Calculated properties

nickel(111) on an YLF(101) substrate
functional: r2SCAN+rVV10 with HSE06 band edges
φ_Bn: 4.34 eV

MgLa on zinc oxide (0001)
functional: r2SCAN with HSE06 band edges
remark: this method failed its lab check
φ_Bn: -0.17 eV
φ_Bp: 2.67 eV

R-3m Y2C(0001) on P3m1 CuScS2(11-20)
functional: r2SCAN+rVV10 with HSE06 band edges
remark: this method failed a lab check: a barrier's change between two metals on one substrate
φ_Bn: 0.28 eV
φ_Bp: 1.57 eV

nickel disilicide on F-terminated diamond(111)
functional: r2SCAN with HSE06 band edges
remark: this method failed its lab check
φ_Bn: 1.26 eV
φ_Bp: 4.04 eV

Pm-3m ScRh3(110) on Fdd2 Sr3P4(010)
functional: r2SCAN+rVV10 with HSE06 band edges
remark: this method failed a lab check: a barrier's change between two metals on one substrate
φ_Bn: 0.54 eV
φ_Bp: 0.96 eV

Fd-3m YPt2(110) on Pna21 ZnSiN2(010)
functional: r2SCAN+rVV10 with HSE06 band edges
remark: this method failed a lab check: a barrier's change between two metals on one substrate
φ_Bn: 2.37 eV
φ_Bp: 2.50 eV

amorphous Ba2La2O5 on GaN
functional: r2SCAN with hybrid band edges
remark: a learned potential made the glass; this method failed a lab check: barrier for electrons
CBM of Ba2La2O5 relative to GaN: 1.217 eV

HZO(101) [P-1] [baddeleyite (-101)] covered by platinum(100) [Fm-3m]
functional: r2SCAN+rVV10 with HSE06 band edges
remark: this method failed a lab check: a barrier's change between two metals on one substrate
φ_Bn: 2.71 eV
φ_Bp: 2.66 eV